TaRu2Co (Pmm2) by SOGGA => electronic DOS in a window of about ±0.2 eV centered on the Fermi energy 1.074 states/eV per atom